Computed values

Calculations on Pb on Ta's site in Li2TaNbO6 (R3) with r2SCAN, against HSE06's band edges yield a defect emission peak energy of 2.89 eV and a classical carrier capture barrier ΔEb of 1.72 eV.

Calculations on Ga at the Te position (Ga_Te) in paratellurite (tellurium(IV) oxide) with r2SCAN, against HSE06's band edges yield a defect emission peak energy of 2.69 eV and a classical carrier capture barrier ΔEb of 1.57 eV.